bare ruthenium(0001), reaction Hf(NO3)4 → HfN4O12* (with its ring open) at a full inhibitor layer of butanethiol (bound by BuSH → C4H9S* + ½ H2; 5.7 per nm²), 1.57 nm² supercell
functional: optB88-vdW//r2SCAN+rVV10
remark: not checked against measurements; an unconfirmed saddle; the adsorbed precursor is ionized, so this holds only at about one per cell; the inhibitors move aside, over an unknown barrier
activation energy Ea referenced to the adsorbed state: 2.72 eV

a-SiO2 slab with 4.1 surface OH per nm², reaction O-H* + Mo(cht)(CO)3 → O-Mo(CO)3(cht·H)* (Mo(cht)(CO)3 = tricarbonyl(cycloheptatriene)molybdenum), 1.45 nm² supercell
functional: rev-vdW-DF2//r2SCAN+rVV10
remark: r2SCAN+rVV10 missed its lab check on barriers; a lower path may exist; one patch of a glass that a learned potential made; the slab has a lower form
activation energy Ea referenced to the adsorbed state: 1.09 eV
ETS relative to the separated reactants: 0.05 eV

β-Si3N4(10-10) slab capped with 4.5 NH2/nm² and 4.5 NH/nm², etch step (*N)3Si(NH2) + HF(g) → (*N)2SiF(NH2) + *NH (HF breaking the Si-N back bond, with a neighbouring group of the surface as the proton's relay), 1.32 nm² surface cell
functional: rev-vdW-DF2//r2SCAN+rVV10
remark: r2SCAN+rVV10 missed its lab check on barriers
forward barrier from the adsorbed state: 1.89 eV
TS energy relative to isolated reactants: 1.03 eV
back-reaction barrier: 1.40 eV

clean Si(001)-(2×1), reaction SiHCl(g) → SiHCl* (addition to dangling bonds; the Si atom bridges the two sites) at the two atoms of one dimer (bare Si and bare Si), 2.36 nm² surface cell
functional: r2SCAN+rVV10
remark: this method missed its lab check on barriers; no saddle was found
E_act, measured from the start of the reaction coordinate: 0.00 eV

otherwise hydrogen-covered silicon (001)-(2×1) surface with SB steps in the rebonded configuration, reaction SiH2Cl2(g) → SiHCl2* + H* (dissociative adsorption; SiHCl2 goes to the Ge atom and H to the Si atom) at two neighbouring rebonded atoms at a step's foot (bare Si and bare Ge), 4.73 nm² surface cell
functional: r2SCAN+rVV10
remark: this method missed its lab check on barriers; no saddle was found; the barrier from the intact adsorbed state is unknown
E_act, measured from the start of the reaction coordinate: 0.00 eV

pristine (100) surface of TiN, reaction SiH3(NSi2H6) → SiH3* + NSi2H6*, 1.16 nm² supercell
functional: rev-vdW-DF2//r2SCAN+rVV10
remark: r2SCAN+rVV10 missed its lab check on barriers; from a constrained structure, not a true saddle
activation energy Ea referenced to the adsorbed state: 0.03 eV
ETS relative to the separated reactants: -1.52 eV

clean GaP(001)-2×4 with mixed dimers, reaction SiH4(g) → SiH3* + H* (dissociative adsorption; SiH3 goes to the P atom and H to the Ga atom) at the two atoms of one dimer (bare Ga and bare P), 2.36 nm² cell
functional: r2SCAN+rVV10
remark: this method missed its lab check on barriers
Ea (relative to the adsorbed state): 0.59 eV
ETS relative to separated reactants: 0.34 eV
reverse barrier height Eb,rev: 1.26 eV
energetic span of the reaction path (largest rise from any state to a later one): 0.59 eV

sixfold-coordinated site on the α-AlF3 (01-12) surface, ligand transfer F* + SiHCl(CH3)2 → Cl* + SiHF(CH3)2, which hands Cl to a top Al atom (originally bonded to 6 F), 1.92 nm² surface cell
functional: r2SCAN+rVV10
remark: this method missed its lab check on barriers; a lower path may exist; the barrier may be largely the molecule's release from another site; the saddle may be that of another motion
activation energy Ea, referenced to the adsorbed state: 1.21 eV
transition state energy with respect to the separated reactants: 0.10 eV
backward barrier from the adsorbed product state: 1.70 eV
overall barrier including desorption (largest rise from any state to a later one): 1.56 eV

a-HfO2 slab with 6.7 surface OH per nm², reaction O-H* + Hf(OtBu)4 → O-Hf(OtBu)3* + tBuOH (Hf(OtBu)4 = tetrakis(tert-butoxo)hafnium) at a full inhibitor layer of bis(dimethylamino)dimethylsilane (bound by SiMe2(NMe2)2 + H* → SiC4H12N* + C2H7N; 1.7 per nm²), 1.19 nm² supercell
functional: rev-vdW-DF2//r2SCAN+rVV10
remark: not checked against measurements; a higher saddle may lie on the way; a surface atom is drawn up, over an unknown barrier; an unconfirmed saddle; crowded by its periodic images; one patch of a glass that a learned potential made
activation energy Ea referenced to the adsorbed state: 1.64 eV

a-Al2O3 slab with 7.2 surface OH per nm², reaction O-H* + HfCp(OMe)3 → O-Hf(C5H5)(OMe)2* + MeOH (HfCp(OMe)3 = (cyclopentadienyl)trimethoxohafnium), 1.11 nm² supercell
functional: ωB97M-V//r2SCAN+rVV10
remark: r2SCAN+rVV10 missed its lab check on barriers; a lower path may exist; one patch of a glass that a learned potential made; the slab has a lower form
activation energy Ea referenced to the adsorbed state: 0.32 eV
ETS relative to the separated reactants: -1.79 eV

Ge(001)-(2×1):H surface, apart from the reacting sites, reaction Br* + H* → HBr(g) (recombinative desorption) at the two atoms of one dimer (Ge-Br and Ge-H), 2.56 nm² surface cell
functional: HSE06-D3(BJ)//r2SCAN+rVV10 with a ωB97M-V cluster correction
remark: r2SCAN+rVV10 missed its lab check on barriers; the saddle may be that of another motion
forward activation energy: 1.96 eV
backward barrier from the adsorbed products: 0.03 eV
overall energy barrier including desorption (largest rise from any state to a later one): 2.35 eV

unpassivated Cu2O(111) surface, ligand transfer O* + Hhfac → O-H* + hfac*, which hands hfac to a top Cu atom (originally bonded to 1 O), 1.24 nm² surface cell
functional: r2SCAN+rVV10
remark: not checked against measurements; no saddle was found
transition-state energy relative to the initial state of the path: 0.00 eV

otherwise H-covered 4H-SiC(0001) with bilayer steps, reaction SiH2Cl2(g) → SiHCl2* + H* (dissociative adsorption; SiHCl2 goes to the C atom and H to the Si atom) at an atom of a step's edge and a top atom bonded to it (bare C and bare Si), 2.62 nm² cell
functional: rev-vdW-DF2//r2SCAN+rVV10
remark: r2SCAN+rVV10 missed its lab check on barriers
Ea (relative to the adsorbed state): 0.32 eV
ETS relative to separated reactants: -0.29 eV
reverse barrier height Eb,rev: 2.20 eV
energetic span of the reaction path (largest rise from any state to a later one): 0.32 eV